LDA run on In2ZrCl6 [P-3m1] (remark: without LO-TO splitting) finished: highest zone-center phonon frequency = 342 cm⁻¹
SevenNet-l3i5 (machine-learned potential) run on ordered Zr0.5Ti0.5Si [Amm2] (remark: without LO-TO splitting) finished: highest zone-center phonon frequency = 428 cm⁻¹
PBEsol run on AlB2P2As [Imm2], at 7.5 GPa (remark: without LO-TO splitting) finished: highest zone-center phonon frequency = 726 cm⁻¹
PBEsol run on rutile GeO2 [P42/mnm], -2% [110] uniaxial strain (remark: without LO-TO splitting) finished: highest zone-center phonon frequency = 842 cm⁻¹ [observed: unstrained GeO2 (rutile, P42/mnm): highest zone-centre phonon = 870 cm⁻¹ (B2g Raman)]
r2SCAN run on TaMn4Ru [F-43m], +1% biaxial strain in the (111) plane (remark: without LO-TO splitting) finished: highest zone-center phonon frequency = 273 cm⁻¹
r2SCAN run on BaCoNiP2 [I-4m2] (remark: without LO-TO splitting) finished: highest zone-center phonon frequency = 354 cm⁻¹
rVV10 run on HfPt2Se5Te [Cm] (remark: without LO-TO splitting) finished: highest zone-center phonon frequency = 224 cm⁻¹
r2SCAN+rVV10 run on SnF2 [C2/m] (remark: without LO-TO splitting) finished: highest zone-center phonon frequency = 397 cm⁻¹
PET-OMAD-S (machine-learned potential) run on Ag5Sn [R32], ε_biax = +3.6% in the (10-10) plane (remark: without LO-TO splitting) finished: highest zone-center phonon frequency = 142 cm⁻¹
HSE06 run on In2GeS [R-3m] (remark: without LO-TO splitting) finished: highest zone-center phonon frequency = 168 cm⁻¹
MACE-MPA-0 (machine-learned potential) run on SrGaP [P4/nmm] (remark: without LO-TO splitting) finished: highest zone-center phonon frequency = 351 cm⁻¹
PET-OMAD-S (machine-learned potential) run on ZrMo5 [Cmmm] (remark: without LO-TO splitting) finished: highest zone-center phonon frequency = 256 cm⁻¹
r2SCAN run on Co5In [P-62m] (remark: doubtful: the result may have an error that comes from the set-up or the analysis; without LO-TO splitting) finished: highest zone-center phonon frequency = 272 cm⁻¹
rVV10 run on NS [P21/c], at 6 GPa (remark: without LO-TO splitting) finished: highest zone-center phonon frequency = 920 cm⁻¹
PET-OMAD-S (machine-learned potential) run on PdCu [P4/mmm], in the AuCu lattice (remark: without LO-TO splitting) finished: highest zone-center phonon frequency = 192 cm⁻¹
PBEsol run on BaLa2ZnTe5 [I4/mcm] (remark: without LO-TO splitting) finished: highest zone-center phonon frequency = 217 cm⁻¹